Computed values

r2SCAN gives NbAl3 (I4/mmm) (D022 structure, in tension along [101], other stresses relaxed) a d(Nb–Al) of the most stretched bond at tensile strain ε = 12.5% of 3.267 angstrom, a d(Nb–Al) of the most stretched bond at tensile strain ε = 15% of 3.357 angstrom, a d(Nb–Al) of the most stretched bond at tensile strain ε = 17.5% of 3.452 angstrom and a d(Nb–Al) of the most stretched bond at tensile strain ε = 20% of 3.555 angstrom.